{"formula": "Pd5Ni4", "sg": "Immm", "case": "(001) facet, 10.8 Å slab", "xc": "MEAM (force field)", "surface energy [J/m2]": 1.76}
{"formula": "Sc4Al3N7", "sg": "R3m", "case": "Se-for-N substitution (site 3 of 7), 4.76% Se doping", "xc": "DFT-PBEsol", "calculated gap between filled and empty levels [eV]": 0.000}
{"formula": "K2HgTe2", "sg": "C2/m", "case": "(010) facet, 7.0 Å slab", "xc": "HISS", "ionization energy [eV]": 5.52}
{"formula": "MoOCl4", "sg": "I4", "case": "P-for-O substitution, 1-in-4 replacement", "xc": "r2SCAN+rVV10", "net spin moment of the cell [μB]": 1, "largest spin moment on one atom [μB]": 0.276}
{"formula": "pseudobrookite-type MgTi2O5", "case": "Ca-for-Ti substitution, 1-in-12 replacement", "xc": "DFT-HSE06", "calculated gap between filled and empty levels [eV]": 0.140, "net spin moment of the cell [μB]": 0.000, "largest spin moment on one atom [μB]": 0.435}
{"formula": "Co2RhPd12", "sg": "C2/m", "xc": "DFT-r2SCAN", "remark": "doubtful: the cells may be in different spin or electronic states, so their differences needn't come from the stated change", "density of states within about 0.4 eV of the Fermi level [states/eV per atom]": 1.121, "energy of mixing from RhPd4 and CoPd4 in the R-3m structure [meV/atom]": -13.83}
{"formula": "SrSn2Te3", "sg": "Immm", "case": "(010) facet, 9.6 Å slab", "xc": "DFT-HSE06", "ionization energy [eV]": 4.40}
{"formula": "A15 V3Au", "case": "Sb-for-Au substitution, 25% Sb doping", "xc": "PBEsol+DMFT", "largest lasting moment of a d shell in the paramagnet [μB]": 0.383, "largest instantaneous moment of a d shell [μB]": 1.969}
{"formula": "La5CoAu2", "sg": "Pbam", "case": "(100) facet, 13.5 Å slab", "xc": "DFT-PBEsol", "density of states within about 0.2 eV of the Fermi level [states/eV per atom]": 1.127}
{"formula": "Np2Se5", "sg": "P42/nmc", "case": "(001) facet, 15.5 Å slab", "xc": "DFT-r2SCAN", "density of states within about 0.2 eV of the Fermi level [states/eV per atom]": 0.575, "spin polarisation near the Fermi level [%]": 80.09}
{"formula": "Rh2Sb", "sg": "Pnma", "case": "(100) surface, 11.4 Å film", "xc": "N12", "remark": "doubtful: it includes the strain energy of another functional's geometry", "surface energy [J/m2]": 1.52}
{"formula": "Ti5Mn4Cu", "sg": "P4/mmm", "xc": "DFT-r2SCAN", "remark": "doubtful", "density of states within about 0.2 eV of the Fermi level [states/eV per atom]": 0.921, "spin polarisation near the Fermi level [%]": -48.67, "largest spin moment on one atom [μB]": 2.358}
{"formula": "CdHgS2", "case": "film, in (100) orientation,, ~10 Å slab cut parallel to {110} of the cubic parent structure, with Te occupying the outermost S sites", "xc": "TASK", "ionization energy [eV]": 4.91}
{"formula": "HfCrAl4", "sg": "Pmma", "xc": "DFT-HSE06", "remark": "doubtful: it includes the strain energy of another functional's geometry", "energy of formation [eV/atom]": -0.06}
{"formula": "Al2O3", "sg": "P21/c", "case": "(001) facet, 10.1 Å slab", "measured": "Al2O3 (phase not stated): electron affinity = 1.92 eV", "xc": "TASK", "electron affinity [eV]": 3.02}
{"formula": "MgCd2Hg2S5", "sg": "I-4m2", "case": "(100) facet, 4.1 Å slab", "xc": "HISS+SOC", "ionization energy [eV]": 6.71}
{"formula": "Sr2Pt2InSn3", "sg": "Cm", "case": "(010) facet, 11.1 Å slab", "xc": "DFT-PBEsol", "density of states within about 0.2 eV of the Fermi level [states/eV per atom]": 0.439}
{"formula": "Sc5BiTe4", "sg": "Immm", "case": "(010) surface, 5.8 Å film", "xc": "DFT (LDA)", "work function [eV]": 4.02}
{"formula": "CaCuBi", "sg": "P-62m", "case": "(10-10) facet, 12.4 Å slab", "xc": "DFT-r2SCAN", "density of states within about 0.2 eV of the Fermi level [states/eV per atom]": 0.038}
{"formula": "VB3", "sg": "C2/m", "case": "Ga-for-B substitution (4-fold site), 1-in-18 replacement", "xc": "DFT-r2SCAN", "lattice constant a [Å]": 7.753, "lattice constant b [Å]": 2.980, "lattice constant c [Å]": 5.964, "change in volume per atom [%]": 5.229}
{"formula": "Ca2Pt4ZnSn3", "sg": "P-4m2", "case": "neutral Ca vacancy defect, 30-atom cell, μ_i = μ_i(pure element)", "xc": "BEEF-vdW", "remark": "doubtful: it includes the strain energy of another functional's geometry", "defect formation energy [eV]": 2.61}
{"formula": "Ga4NP2Sb", "sg": "P3m1", "xc": "DFT-HSE06", "remark": "doubtful: it includes the strain energy of another functional's geometry", "energy of formation [eV/atom]": -0.14}
{"formula": "TaSe2", "sg": "P-6m2", "case": "I-for-Se substitution (site 1 of 4), 1-in-24 replacement", "xc": "HSE06+D3(BJ)", "density of states within about 0.4 eV of the Fermi level [states/eV per atom]": 0.522}
{"formula": "In2TiO3", "sg": "Pnma", "case": "(100) facet, 12.0 Å slab", "xc": "DFT-HSE06", "ionization energy [eV]": 4.76}